Simulation summary

TiWCSi [#160], (0001) plane strained biaxially by -1.2% by PET-MAD-S 1.6 (machine-learned potential) → E<sub>strained</sub> − E<sub>unstrained</sub> 2.981 meV/atom, average in-plane stress (σ<sub>xx</sub> + σ<sub>yy</sub>)/2 (tensile > 0) -2.968 GPa